When an isolated pair of neutral Mg and Hg atoms (lowest electronic state found) is calculated with scalar-relativistic r²SCAN, the highest occupied orbital eigenvalue εH at 2 Å is -3.98 eV, the highest occupied orbital eigenvalue εH at 2.2 Å is -4.08 eV, the highest occupied orbital eigenvalue εH at 2.4 Å is -4.20 eV, the highest occupied orbital eigenvalue εH at 2.6 Å is -4.31 eV, the highest occupied orbital eigenvalue εH at 2.8 Å is -4.42 eV and the highest occupied orbital eigenvalue εH at 3 Å is -4.52 eV. When an isolated pair of neutral Lu and Bi atoms (lowest electronic state found) is calculated with scalar-relativistic r²SCAN, the highest occupied orbital eigenvalue εH at 0.45 Å is -4.33 eV, the highest occupied orbital eigenvalue εH at 0.5 Å is -3.01 eV, the highest occupied orbital eigenvalue εH at 0.6 Å is -4.14 eV, the highest occupied orbital eigenvalue εH at 0.7 Å is -5.08 eV, the highest occupied orbital eigenvalue εH at 0.8 Å is -5.03 eV and the highest occupied orbital eigenvalue εH at 0.9 Å is -4.90 eV. We ran scalar-relativistic r²SCAN on a free pair of neutral carbon and gold atoms (energetically lowest electronic state obtained) and found that its highest occupied orbital eigenvalue εH at 1.1 Å is -4.10 eV, its highest occupied orbital eigenvalue εH at 1.2 Å is -4.29 eV, its highest occupied orbital eigenvalue εH at 1.3 Å is -4.50 eV, its highest occupied orbital eigenvalue εH at 1.4 Å is -4.71 eV, its highest occupied orbital eigenvalue εH at 1.5 Å is -4.92 eV and its highest occupied orbital eigenvalue εH at 1.6 Å is -5.12 eV. We ran scalar-relativistic r²SCAN on a free pair of neutral krypton and lanthanum atoms (energetically lowest electronic state obtained) and found that its highest occupied orbital eigenvalue εH at 0.35 Å is -3.60 eV, its highest occupied orbital eigenvalue εH at 0.4 Å is -3.94 eV, its highest occupied orbital eigenvalue εH at 0.45 Å is -3.45 eV, its highest occupied orbital eigenvalue εH at 0.5 Å is -3.82 eV, its highest occupied orbital eigenvalue εH at 0.6 Å is -3.28 eV and its highest occupied orbital eigenvalue εH at 0.7 Å is -2.10 eV. We ran scalar-relativistic r²SCAN on a free pair of neutral gallium and thallium atoms (energetically lowest electronic state obtained) and found that its highest occupied orbital eigenvalue εH at 0.8 Å is -6.42 eV, its highest occupied orbital eigenvalue εH at 0.9 Å is -6.38 eV, its highest occupied orbital eigenvalue εH at 1 Å is -5.45 eV, its highest occupied orbital eigenvalue εH at 1.1 Å is -5.51 eV, its highest occupied orbital eigenvalue εH at 1.2 Å is -5.83 eV and its highest occupied orbital eigenvalue εH at 1.3 Å is -5.80 eV. When a free pair of neutral fluorine and neon atoms (energetically lowest electronic state obtained) is calculated with scalar-relativistic r²SCAN, the highest occupied orbital eigenvalue εH at 2.2 Å is -10.62 eV and the highest occupied orbital eigenvalue εH at 2.4 Å is -10.70 eV. When a free pair of neutral beryllium and nitrogen atoms (energetically lowest electronic state obtained) is calculated with scalar-relativistic r²SCAN, the highest occupied orbital eigenvalue εH at 0.25 Å is -2.89 eV, the highest occupied orbital eigenvalue εH at 0.3 Å is -3.32 eV, the highest occupied orbital eigenvalue εH at 0.35 Å is -3.72 eV, the highest occupied orbital eigenvalue εH at 0.4 Å is -4.08 eV, the highest occupied orbital eigenvalue εH at 0.45 Å is -4.37 eV and the highest occupied orbital eigenvalue εH at 0.5 Å is -4.58 eV. When an isolated pair of neutral K and Hf atoms (lowest electronic state found) is calculated with scalar-relativistic r²SCAN, the highest occupied orbital eigenvalue εH at 2.2 Å is -2.51 eV, the highest occupied orbital eigenvalue εH at 2.4 Å is -2.43 eV, the highest occupied orbital eigenvalue εH at 2.6 Å is -2.33 eV, the highest occupied orbital eigenvalue εH at 2.8 Å is -2.24 eV and the highest occupied orbital eigenvalue εH at 3 Å is -2.16 eV. We ran scalar-relativistic r²SCAN on an isolated pair of neutral Se and Zr atoms (lowest electronic state found) and found that its highest occupied orbital eigenvalue εH at 1.3 Å is -3.42 eV, its highest occupied orbital eigenvalue εH at 1.4 Å is -3.43 eV, its highest occupied orbital eigenvalue εH at 1.5 Å is -3.86 eV, its highest occupied orbital eigenvalue εH at 1.6 Å is -3.67 eV, its highest occupied orbital eigenvalue εH at 1.8 Å is -3.66 eV and its highest occupied orbital eigenvalue εH at 2 Å is -3.92 eV. When a free pair of neutral sulfur and indium atoms (energetically lowest electronic state obtained) is calculated with scalar-relativistic r²SCAN, the highest occupied orbital eigenvalue εH at 0.25 Å is -7.02 eV, the highest occupied orbital eigenvalue εH at 0.3 Å is -7.54 eV, the highest occupied orbital eigenvalue εH at 0.35 Å is -4.48 eV, the highest occupied orbital eigenvalue εH at 0.4 Å is -2.53 eV, the highest occupied orbital eigenvalue εH at 0.5 Å is -2.04 eV and the highest occupied orbital eigenvalue εH at 0.6 Å is -2.30 eV. We ran scalar-relativistic r²SCAN on an isolated pair of neutral He and La atoms (lowest electronic state found) and found that its highest occupied orbital eigenvalue εH at 0.1 Å is -3.25 eV, its highest occupied orbital eigenvalue εH at 0.125 Å is -3.22 eV, its highest occupied orbital eigenvalue εH at 0.15 Å is -1.88 eV, its highest occupied orbital eigenvalue εH at 0.2 Å is -2.12 eV, its highest occupied orbital eigenvalue εH at 0.25 Å is -2.19 eV and its highest occupied orbital eigenvalue εH at 0.3 Å is -1.98 eV. When an isolated pair of neutral As and Ru atoms (lowest electronic state found) is calculated with scalar-relativistic r²SCAN, the highest occupied orbital eigenvalue εH at 0.3 Å is -2.19 eV, the highest occupied orbital eigenvalue εH at 0.35 Å is -5.01 eV, the highest occupied orbital eigenvalue εH at 0.4 Å is -5.60 eV, the highest occupied orbital eigenvalue εH at 0.45 Å is -5.19 eV, the highest occupied orbital eigenvalue εH at 0.5 Å is -4.89 eV and the highest occupied orbital eigenvalue εH at 0.6 Å is -3.59 eV. When a free pair of neutral iron and lead atoms (energetically lowest electronic state obtained) is calculated with scalar-relativistic r²SCAN, the highest occupied orbital eigenvalue εH at 2.4 Å is -4.36 eV. We ran scalar-relativistic r²SCAN on an isolated pair of neutral K and Te atoms (lowest electronic state found) and found that its highest occupied orbital eigenvalue εH at 2 Å is -3.78 eV, its highest occupied orbital eigenvalue εH at 2.2 Å is -4.50 eV, its highest occupied orbital eigenvalue εH at 2.4 Å is -4.28 eV and its highest occupied orbital eigenvalue εH at 2.6 Å is -4.09 eV. When an isolated pair of neutral Be and Xe atoms (lowest electronic state found) is calculated with scalar-relativistic r²SCAN, the highest occupied orbital eigenvalue εH at 1.5 Å is -3.23 eV, the highest occupied orbital eigenvalue εH at 1.6 Å is -2.53 eV, the highest occupied orbital eigenvalue εH at 1.8 Å is -3.31 eV, the highest occupied orbital eigenvalue εH at 2 Å is -3.52 eV, the highest occupied orbital eigenvalue εH at 2.2 Å is -3.85 eV and the highest occupied orbital eigenvalue εH at 2.4 Å is -4.21 eV. We ran scalar-relativistic r²SCAN on an isolated pair of neutral Se and Rh atoms (lowest electronic state found) and found that its highest occupied orbital eigenvalue εH at 1.3 Å is -4.82 eV, its highest occupied orbital eigenvalue εH at 1.4 Å is -4.77 eV, its highest occupied orbital eigenvalue εH at 1.5 Å is -4.79 eV, its highest occupied orbital eigenvalue εH at 1.6 Å is -4.89 eV, its highest occupied orbital eigenvalue εH at 1.8 Å is -5.09 eV and its highest occupied orbital eigenvalue εH at 2 Å is -5.05 eV.